PET-OMAD-S+D3(BJ) (machine-learned potential) predicts that Ga4Se3S in P3m1 has an elastic stiffness constant C$_{44}$ of 14.86 GPa and a VRH Poisson's ratio of 0.238. PET-OMat-S (machine-learned potential) predicts that rhombohedral Ni$_{2}$O$_{6}$RuSc in R3 (remark: not the ground state) has an elastic stiffness constant C$_{44}$ of 84.52 GPa, a VRH Poisson's ratio of 0.309, a polycrystalline longitudinal elastic wave velocity v$_{l}$ of 7.030 km s⁻¹, an aggregate shear-wave velocity V$_{S}$ of 3.693 km s⁻¹ and a Debye characteristic temperature from elastic data of 555.0 K. EAM (force field) gives tetragonal Al$_{4}$NiPt in I422 an elastic stiffness constant C$_{44}$ of 14.07 GPa, a VRH Poisson's ratio of 0.437, a polycrystalline longitudinal elastic wave velocity v$_{l}$ of 3.333 km s⁻¹, an aggregate shear-wave velocity V$_{S}$ of 1.114 km s⁻¹ and a Debye characteristic temperature from elastic data of 149.5 K. PET-OMAD-S (machine-learned potential) gives LiSb in P4/mmm an elastic stiffness constant C$_{44}$ of 6.55 GPa, a VRH Poisson's ratio of 0.336, a polycrystalline longitudinal elastic wave velocity v$_{l}$ of 3.422 km s⁻¹, an aggregate shear-wave velocity V$_{S}$ of 1.702 km s⁻¹ and a Debye characteristic temperature from elastic data of 206.2 K. PET-OMat-S+D3(BJ) (machine-learned potential) gives tetragonal Ga$_{2}$N$_{4}$ScY in I-4 an elastic stiffness constant C$_{44}$ of 73.79 GPa, a VRH Poisson's ratio of 0.361, a polycrystalline longitudinal elastic wave velocity v$_{l}$ of 6.307 km s⁻¹, an aggregate shear-wave velocity V$_{S}$ of 2.939 km s⁻¹ and a Debye characteristic temperature from elastic data of 412.3 K. PET-OMat-S+D3(BJ) (machine-learned potential) gives trigonal GaIn$_{5}$P$_{6}$ in P3m1 an elastic stiffness constant C$_{44}$ of 27.73 GPa, a VRH Poisson's ratio of 0.296, a calculated Vickers hardness (empirical relation) of 4.787 GPa, a polycrystalline longitudinal elastic wave velocity v$_{l}$ of 4.852 km s⁻¹, an aggregate shear-wave velocity V$_{S}$ of 2.610 km s⁻¹ and a Debye characteristic temperature from elastic data of 298.0 K. PET-OMat-S (machine-learned potential) predicts that rhombohedral Ni$_{4}$Ta$_{3}$ in R-3 has an elastic stiffness constant C$_{44}$ of 55.60 GPa. PET-OMat-S (machine-learned potential) predicts that trigonal AlCuIr in P3m1 has an elastic stiffness constant C$_{44}$ of 51.77 GPa, a VRH Poisson's ratio of 0.332, a polycrystalline longitudinal elastic wave velocity v$_{l}$ of 4.742 km s⁻¹, an aggregate shear-wave velocity V$_{S}$ of 2.376 km s⁻¹ and a Debye characteristic temperature from elastic data of 330.3 K. PET-MAD-S 1.6 (machine-learned potential) gives trigonal AsB$_{3}$NP in P3m1 an elastic stiffness constant C$_{44}$ of 133.8 GPa, a VRH Poisson's ratio of 0.270, a calculated Vickers hardness (empirical relation) of 15.49 GPa, a polycrystalline longitudinal elastic wave velocity v$_{l}$ of 8.980 km s⁻¹, an aggregate shear-wave velocity V$_{S}$ of 5.043 km s⁻¹ and a Debye characteristic temperature from elastic data of 764.2 K. PET-OMat-S (machine-learned potential) predicts that NaNbO3 in R3c has an elastic stiffness constant C$_{44}$ of 32.73 GPa, a VRH Poisson's ratio of 0.309, a polycrystalline longitudinal elastic wave velocity v$_{l}$ of 6.051 km s⁻¹, an aggregate shear-wave velocity V$_{S}$ of 3.184 km s⁻¹ and a Debye characteristic temperature from elastic data of 455.6 K. PBE gives L12 TaCo3 in Pm-3m an elastic stiffness constant C$_{44}$ of 177.1 GPa, a VRH Poisson's ratio of 0.261, a polycrystalline longitudinal elastic wave velocity v$_{l}$ of 5.938 km s⁻¹, an aggregate shear-wave velocity V$_{S}$ of 3.378 km s⁻¹ and a Debye characteristic temperature from elastic data of 488.1 K. EAM (force field) gives rhombohedral Co$_{2}$Ni$_{4}$Pd in R-3m an elastic stiffness constant C$_{44}$ of 60.74 GPa, a VRH Poisson's ratio of 0.326, a polycrystalline longitudinal elastic wave velocity v$_{l}$ of 5.333 km s⁻¹, an aggregate shear-wave velocity V$_{S}$ of 2.708 km s⁻¹ and a Debye characteristic temperature from elastic data of 398.4 K.